a free-standing (0001) film of 6 cation layers cut from wurtzite (P63mc) GaN, 2×2 cell, with 1 × (F⁻ added on the positive face and H⁺ added on the negative face) per 35 Å² cell by r²SCAN on r²SCAN+rVV10 geometries (remark: not checked against measurements; the relaxation didn't fully converge; unsure, as the film's gap is nearly or fully closed in r2SCAN+rVV10; without spin, though a triplet is lower in r2SCAN+rVV10; it may have no barrier to the lower form; sensitive to the arrangement of H; only metastable) → vacuum level (VL) offset of the +P face with respect to the −P face -0.42 eV
freestanding (001)-oriented HfO$_2$ thin film 6 cation layers thick, cut from the ferroelectric orthorhombic Pca2_1 phase, polar axis c, 1×2 cell, with 1 × (F⁻ added on the positive face and O replaced by F on the negative face) per 52 Å² cell by r²SCAN+rVV10 (remark: not checked against measurements) → vacuum level (VL) offset of the +P face with respect to the −P face 0.44 eV
freestanding (011)-oriented Hf$_{0.5}$Zr$_{0.5}$O$_2$ thin film 8 cation layers thick, cut from the ferroelectric orthorhombic Pca2_1 phase, polar axis c, Hf and Zr in alternate planes, at -3% biaxial strain, with 1 × (OH⁻ added on the positive face and H⁺ added on the negative face) per 35 Å² cell by LDA on r²SCAN+rVV10 geometries (remark: not checked against measurements; it may have no barrier to the lower form; sensitive to the arrangement of H; only metastable) → vacuum level (VL) offset of the +P face with respect to the −P face 0.86 eV
a free-standing (011) film of 8 cation layers cut from polar orthorhombic (Pca21) ZrO2, polar axis c, with 3 H2O taken up on each face and 1 × (H⁺ taken off on the positive face and H⁺ added on the negative face) per 38 Å² cell by LDA on r²SCAN+rVV10 geometries (remark: not checked against measurements; some molecules are loosely bound and turn easily; sensitive to the arrangement of H) → vacuum level (VL) offset of the +P face with respect to the −P face -0.78 eV